perturbation theory for the Raman spectrum (r²SCAN, on optB88-vdW's modes) predicts that Br3 Ca1 I3 Mg2 [P31m] (window: 90 400) has a scattering efficiency S of the strongest band at Raman shifts from 90 to 400 cm⁻¹ of 279.1 10⁻⁹ per cm and steradian, a total Raman dS/dΩ (non-LO modes, 90–400 cm⁻¹) of 318.7 10⁻⁹ per cm and steradian and an integrated intensity of the strongest Raman peak between 90 and 400 cm⁻¹ relative to the total above 50 cm⁻¹ (LO modes excluded) of 82 %.